Within r²SCAN, a Zn atom occupying a Mg lattice site (Zn_Mg) in Mg2Pt9Ni in #123 (site fraction 1/8) (remark: doubtful: two programs disagree under PBEsol) is found to have a largest spin moment on one atom of 0.931 μB.

Within r²SCAN, Sb substituting for S (site 5 of 8) in MgCd4Zn3S8 in P3m1 (1 in 24) is found to have a largest spin moment on one atom of 0.257 μB.

Within HISS, a (11-20)-oriented ScVO3 surface in #148 (5.1 Å thick film) is found to have a largest spin moment on one atom of 2.148 μB.

Within LDA, NiCO5 in P1 is found to have a largest spin moment on one atom of 0.000 μB.

Within LDA, Cs4IrSO3 in #8 (remark: doubtful: the smearing may have much effect on the result) is found to have a largest spin moment on one atom of 0.574 μB.

a (101)-oriented Mn2GeSe4 surface in #121 (10.1 Å thick film) was studied in r²SCAN (remark: not the ground state), where its largest spin moment on one atom equals 4.429 μB.

Mg3NiO4 in #65 was studied in LDA, where its largest spin moment on one atom equals 1.509 μB.

SnVPtS6 in #8 was studied in HSE06+D3(BJ), where its largest spin moment on one atom equals 1.198 μB.

Within r²SCAN, a (11-20)-oriented BaV2F6 surface in #162 (5.5 Å thick film) (remark: not the ground state) is found to have a largest spin moment on one atom of 2.287 μB.

Within HSE06, a Ge atom occupying an O lattice site (Ge_O) (site 3 of 3) in CaV2O6 in #12 (site fraction 1/18) (remark: doubtful: differences from other cells or methods may come from unequal k-meshes, smearings or other settings) is found to have a largest spin moment on one atom of 0.775 μB.

A neutral vacant N site (Va_N) (next to 1 Al and 3 Sc) in Sc2Ga3Al3N8 in #6 (32-site supercell) was studied in r²SCAN, where its largest spin moment on one atom equals 0.179 μB.

Within SOGGA, Ca2CrNbO6 in #14 (remark: not the ground state) is found to have a largest spin moment on one atom of 2.667 μB.